{"formula": "W at the coincidence interface of Mo(110) with Si-terminated 3C-SiC(111)", "case": "one solute atom per 0.84 nm², matched at 6:5 surface cells, rotated by 19.5°, SiC strained by 2.3% and 0.2%", "xc": "r2SCAN", "remark": "not checked against measurements; an idealized interface, with no sites tried inside the SiC", "E_seg^FS, solute from a bulk substitutional site in Mo to the Mo fracture surface (negative = binding) [eV]": -0.01}
{"formula": "amorphous InGaZnO4 (cooled at 3 K/ps)", "case": "O atom (bonded to 3 In and 1 Zn; 3.69 Å from the defect) at interstitial H (charge -1; as H on metal; nearest metals Zn at 1.8 Å, In at 2.0 Å, Zn at 2.1 Å, Ga at 3.1 Å and Ga at 3.4 Å)", "xc": "HSE06 on r2SCAN geometries", "remark": "such values missed their lab check; a learned potential made the glass; usually not the lowest form at this charge; includes a lasting rearrangement of the glass", "¹⁷O NMR quadrupolar coupling parameter C_Q [MHz]": 2.67}
{"formula": "NO adsorbed on Si(111), with one H on each top Si atom", "case": "coverage 0.87 per nm², intact", "xc": "r2SCAN+rVV10", "remark": "not checked against measurements; at best metastable, as a reacted form is lower in r2SCAN+rVV10", "binding energy to the surface (negative if bound) [eV]": -0.09}
{"formula": "gas-phase reaction SiMe3(NC4H8) + HF → SiMe3F + pyrrolidine", "case": "NC4H8: pyrrolidino", "xc": "PBE0-D3(BJ)", "remark": "not checked against measurements; the barrier from the reactants' complex may be much higher", "one-step enthalpic barrier at 298 K, measured from the isolated reactants [kJ mol⁻¹]": 7.4, "activation entropy at 298 K and 1 bar for a single step, relative to separated reactants [J/(mol K)]": -155}
{"formula": "Si-H bond cleavage in Si(GeH3)F2-H (a cluster model of SiGe) by F⁻ in aqueous solution", "case": "3 extra explicit H2O, [etchant] = 1 M, associative pathway", "xc": "r2SCAN-D4/SMD//B3LYP-D4", "remark": "this method missed its lab check; the change with temperature is unreliable", "lg(k/s⁻¹) per bond from Eyring theory at 80 °C and c(etchant) = 1 mol/L": 2.9}
{"formula": "NO(ads) on Al3Sc(111) with Al/Sc termination", "xc": "r2SCAN+rVV10//rev-vdW-DF2", "remark": "the same calculation in rev-vdW-DF2 missed its lab check", "ΔE_ads (negative for stable adsorption) [eV]": -3.21, "formation energy E_f with respect to gaseous NH3, H2O and H2 [eV]": 1.25}
{"formula": "gas-phase reaction CH3CHNC(CH3)NC(CH2)CH3 → CH3C(CH2)NCCH3 + CH3CHN", "xc": "PBE0-D3(BJ)", "remark": "not checked against measurements", "298 K enthalpy of reaction [kJ mol⁻¹]": 322.6, "reaction entropy ΔS at T = 298 K and p = 1 bar [J/(mol K)]": 195}
{"formula": "amorphous SiO2", "case": "one HCl molecule, at one cell's lowest site, centred 3.21 Å from the nearest atom of the undisturbed glass, closest contact H to O 2.01 Å", "xc": "PBE0-D3(BJ) on r2SCAN+rVV10 geometries", "remark": "not checked against measurements; a learned potential made the glass", "dissolution energy (referenced to the free gas, negative if favorable) [eV]": -0.45}
{"formula": "a-Al2O3 (7.2 OH/nm²)", "case": "H2O adsorbed on a full inhibitor layer of butylphosphonic acid (bound by BuPO3H2 + OH* → PC4H10O3* + H2O; 5.4 per nm²), surface cell area 1.11 nm²", "xc": "transition-state theory on rev-vdW-DF2//r2SCAN+rVV10", "remark": "r2SCAN+rVV10 missed its lab check on layers' densities and losses; one patch of a glass that a learned potential made; the reference surface relaxed to a lower form; the slab has a lower form", "log10 k_des (k_des in s⁻¹) for desorption of the intact molecule at 150 °C": 12.7}
{"formula": "amorphous gallium zinc oxide (Ga:Zn = 5:1 in atomic ratio) with interstitial hydrogen", "case": "Δμ = 0 relative to ½H2, E_F = CBM, sample 6 with 174 atoms", "xc": "HSE06", "remark": "a learned potential made the glass; not checked against measurements; includes a lasting rearrangement of the glass", "E_form at the most stable site (OH beside 2 trapped e⁻, q = -1) [eV]": -0.15}
{"formula": "freestanding (101)-oriented rutile GeO2 (P42/mnm) film 2 cation layers thick", "case": "pristine surface", "xc": "one-shot HSE06 on r2SCAN+rVV10 orbitals and geometries", "remark": "not checked against measurements; the film left that phase as it relaxed, and what it became depends on the search", "slab energy in excess of the bulk crystal divided by the total area of both surfaces [J/m^2]": 0.923, "formation energy from the bulk rutile polymorph (P42/mnm) [meV per cation]": 667.1}
{"formula": "amorphous In2O3", "case": "In atom (bonded to 5 O; to 4 O without the defect; 3.08 Å from the defect) at an O vacancy holding one H (charge +1; as H on metal; the missing O was bonded to 3 In; nearest metals In at 1.6 Å, In at 2.2 Å, In at 2.4 Å, In at 3.1 Å and In at 3.8 Å)", "xc": "r2SCAN", "remark": "not checked against measurements; a learned potential made the glass; includes a lasting rearrangement of the glass; without the cell's charged background, about 0.2 eV higher per unit of positive charge; with the core hole its sign may differ", "initial-state In 1s core-level binding energy shift relative to the In average in the defect-free film [eV]": 0.33, "change in the atom's initial-state In 1s binding energy on introducing the defect [eV]": 0.13}
{"formula": "SF3⁻ + Br dissociation channel of isolated SF3Br⁻", "xc": "ωB97M-V//ωB97X-D3(BJ)", "remark": "not checked against measurements", "D(0 K) [eV]": 1.27}
{"formula": "decomposition of surface-bound H2O to surface-bound OH and H on Rh(111) with 7.0 coadsorbed Cl atoms per nm²", "case": "supercell area of 1.01 nm²", "xc": "rev-vdW-DF2", "O-H bond length in the transition state (breaking bond) [Å]": 1.61, "modulus of the imaginary harmonic frequency of the transition structure on a rigid slab [cm^-1]": 700, "q_ads(TS), net Bader charge [e]": -0.27, "zero-point energy contribution to the forward activation barrier [eV]": -0.22}
{"formula": "aqueous cleavage of the Si-Si bond of Si(OH)-Si across the dimer of a nine-atom cage cut from Si(100) and capped with H (a cluster model of silicon) by F⁻", "case": "3 extra explicit H2O, [etchant] = 1 M, associative pathway", "xc": "ωB97M-V/C-PCM//B3LYP-D4", "remark": "this method missed its lab check", "Gibbs free energy of association of the separated reactants into the reactant complex at 25 °C [kJ mol⁻¹]": 20.1, "Gibbs free energy of the first transition state (Si-F bond formation) relative to the separated reactants at 25 °C [kJ mol⁻¹]": 69.4, "Gibbs energy change from the separated reactants to the first intermediate (adduct) at 25 °C [kJ mol⁻¹]": 20.9, "Gibbs free energy of TS2 (Si–Si bond cleavage) relative to the separated reactants at 25 °C [kJ mol⁻¹]": 23.7, "Gibbs energy of the 2nd intermediate with respect to the infinitely separated reactants at 25 °C (bond ruptured, new group attached to the centre) [kJ mol⁻¹]": 8.8, "free energy of the H-transfer transition state TS3 relative to the isolated reactants at 25 °C [kJ mol⁻¹]": 25.8}
{"formula": "WF6 on a distorted clean cubic TaN(100) surface", "case": "molecular adsorption, coverage 0.65 nm⁻²", "xc": "r2SCAN+rVV10", "remark": "a lower magnetic state wasn't used; the thin slab distorts; the surface is metastable, as it has a lower form; a bond of the surface opens", "shortest bond from adsorbate W to surface Ta [Å]": 2.56, "shortest bond from adsorbate F to surface Ta [Å]": 2.08, "shortest bond from adsorbate W to surface N [Å]": 2.20, "largest W-F bond length change upon adsorption [Å]": 0.320}
{"formula": "isomerization of the cyclic adsorbate cyclo[C(CHC)CCCHCHCH]* to ring-opened CCHCHCHC(C)CHC* on Ru(0001)", "xc": "harmonic transition-state theory on optB88-vdW//rev-vdW-DF2", "remark": "the same calculation in rev-vdW-DF2 missed its lab check on barriers", "200 °C forward rate constant, log10(k/s⁻¹)": 3.4, "300 °C forward rate constant, log10(k/s⁻¹)": 5.2, "400 °C forward rate constant, log10(k/s⁻¹)": 6.4, "common logarithm of the rate constant of the back reaction in s⁻¹ at 300 °C": 3.2}
{"formula": "V_O+2H complex in a-GaZnO (Ga:Zn = 1:5)", "xc": "HSE06 (relaxed in HSE06)", "remark": "a learned potential made the glass; not checked against measurements; the RPA puts such levels lower in energy", "σ of ε(+2/0) over sites [eV]": 0.36, "site-to-site variation (standard deviation) of the +2/0 level, after any energetically favorable hop at each charge [eV]": 0.36}
{"formula": "gas-phase reaction La(NMe2)3 + NH3 → La(NH2)(NMe2)2 + HNMe2", "xc": "PBE0-D3(BJ)", "remark": "not checked against measurements", "molar enthalpy of reaction, Δ_rH_m, at 298 K [kJ mol⁻¹]": 4.6, "reaction entropy ΔS_r (298 K, 1 bar) [J/(mol K)]": 27}
{"formula": "gaseous IrOCl", "case": "name: chlorooxoiridium", "xc": "ωB97M-V//ωB97X-D3(BJ)", "ΔE_relax (cation, neutral geometry → cation geometry) [eV]": -0.09}
{"formula": "Cl substituting for Ru at the Σ7 (321)[-111] symmetric tilt grain boundary in CsCl-type RuAl", "case": "one Ru atom replaced by solute per 1.00 nm² of GB, 1.0 Å from the boundary plane", "xc": "r2SCAN", "remark": "not checked against measurements; the solute relaxes over 1 Å off that site", "E_seg vs. substitutional solute in bulk RuAl (E_seg < 0: segregation favored) [eV]": -1.30}
{"formula": "SiGe (F-43m) with Tl on 3.12% of the Ge sites (7.3×10²⁰ cm⁻³)", "case": "ordered alloy, periodic array of neutral dopants, at the undoped r2SCAN lattice, no spin-orbit coupling", "xc": "TASK on r2SCAN geometries", "remark": "not checked against measurements", "Fermi level position below the valence band maximum of the undoped host at the same hole concentration with a jellium background [eV]": 0.329}
{"formula": "TiN(100) (clean surface)", "case": "O atom (bonded to C, and to Ti of the surface; O-C 1.17 Å, O-surface Ti 2.50 Å) of intact adsorbed tricarbonyl(2,3-dimethylbutadiene)ruthenium, surface coverage 0.86 nm⁻²", "xc": "r2SCAN+rVV10", "z − z(top heavy atom of the adsorbate-free surface) [Å]": 2.4}
{"formula": "W at the Σ13 (431)[-111] symmetric tilt grain boundary in bcc Mo", "case": "substituting for Mo, 0.99 solute atoms per nm²", "xc": "LAK + Landauer transport", "remark": "the same calculation in r2SCAN missed its lab check on pure metals' clean boundaries; the solute hardly binds there; the solute's site lies off the boundary plane; may not be converged", "solute contribution to the specific grain boundary resistance [fΩ m²]": -0.004, "area-specific resistance [fΩ m²]": 0.859, "mean electron reflection probability [%]": 49.5, "Landauer conductance per unit area [×10¹⁵ S/m²]": 0.5758}
{"formula": "wurtzite-type GaN with strontium substituted on 8.33% and tin on 8.33% of the cation sites", "case": "zero stress, single Ga40Sr4Sn4N48 SQS, homogeneous polarization switching via the nonpolar h-BN-like phase", "xc": "r2SCAN", "remark": "the same calculation in r2SCAN+rVV10 missed its lab check; real films switch at far lower fields", "homogeneous-switching coercive field from the path's steepest slope, forward [MV/cm]": 38.4, "intrinsic coercive field from the maximum slope of the switching path, backward [MV/cm]": 35.8}
{"formula": "a Si dangling bond (backed by two O and one Si) near the interface of SiO2 on Si(110)", "case": "1.4 Å into the amorphous SiO2 from interface 1, total charge 0, reaction: Si• + NH3 → Si-NH2 + H", "xc": "r2SCAN + transition-state theory with a kT/h prefactor", "remark": "one path at one site in one model; the released atom ends up bonded, not free; an end point may not be fully relaxed; more than one step, with one saddle converged; not checked against measurements", "common logarithm of the forward rate coefficient in s⁻¹, with zero-point correction, at 125 °C": 10.8, "common logarithm of the forward rate coefficient in s⁻¹, with zero-point correction, at 400 °C": 11.9}
{"formula": "surface decomposition of SiBr2CH3* to SiBrCH3* + Br* on the Si termination of Mo3Si(110)", "xc": "optB88-vdW//rev-vdW-DF2", "remark": "the same calculation in rev-vdW-DF2 missed its lab check", "activation barrier relative to the adsorbed reactant [eV]": 0.21}
{"formula": "hydroxylated (-111) surface of monoclinic ZrO2, with 4.5 bridging OH groups per nm²", "case": "reaction O-H* + HfCp(OMe)3 → O-Hf(OMe)3* + CpH (HfCp(OMe)3 = (cyclopentadienyl)trimethoxohafnium), surface cell area 1.33 nm²", "xc": "ωB97M-V//r2SCAN+rVV10", "remark": "not checked against measurements", "energy of the adsorbed products relative to the separated reactants [eV]": -3.40, "ΔE, separated reactants → separated products [eV]": -2.67, "by-product desorption energy [eV]": 0.73}
{"formula": "isolated slab with 6 metal-atom layers built from bulk P42/nmc Hf0.5Zr0.5O2 in the (101) orientation", "case": "indexed on a 3.6 × 3.6 × 5.2 Å cell, Hf and Zr in alternate planes, bare, doped with 2 Y for Hf and 1 O vacancy per 45 Å² cell, dopants in the second cation layer", "xc": "one-shot HSE06 on r2SCAN+rVV10 orbitals and geometries", "remark": "the same calculation in r2SCAN+rVV10 missed its lab check; the doped film is only metastable with the dopants in the middle", "Y segregation energy relative to the slab centre (negative if favourable) [eV per Y]": -0.515}
{"formula": "gas-phase reaction YCl2(hmds) → YCl2 + hmds", "case": "hmds: bis(trimethylsilyl)amido", "xc": "a collision-limit estimate on ωB97M-V//PBE0-D3(BJ)", "remark": "not checked against measurements", "upper limit of log10 k∞ (k∞ in s⁻¹) at 200 °C": -34.4, "upper limit of log10 k∞ (k∞ in s⁻¹) at 300 °C": -24.7, "upper limit of log10 k∞ (k∞ in s⁻¹) at 400 °C": -17.8}
{"formula": "WO2Cl* on Si-terminated t-WSi2(112)", "xc": "rev-vdW-DF2", "remark": "this method missed its lab check on binding energies", "adsorption free energy in the harmonic approximation at 200 °C and 10 Pa [eV]": -3.29, "adsorption free energy in the harmonic approximation at 300 °C and 10 Pa [eV]": -2.98, "adsorption free energy in the harmonic approximation at 400 °C and 10 Pa [eV]": -2.68}
{"formula": "carbon-doped oxide (SiCOH) with one CH3 for every three Si (amorphous Si30C10O55H30 model)", "case": "reaction Si-CH3 + H2 → Si-H + CH4 of one molecule with one Si-CH3 bond, attack on Si bonded to 3 O and 1 C, cleaving one 1.83 Å bond to C that carries 3 H and 1 Si, at 107°, 112° and 113° to that bond, site chosen for low TS energy", "xc": "PBE0-D3(BJ) on r2SCAN+rVV10 geometries", "remark": "the glass is a bond-switching model", "calculated E_g (Γ point, unreacted cell without the molecule) [eV]": 8.00, "calculated Γ–Γ gap of the periodic cell at the reactant-complex geometry [eV]": 8.08, "calculated E_g (Γ point, TS) [eV]": 6.65, "calculated supercell band gap at Γ in the product state [eV]": 8.06}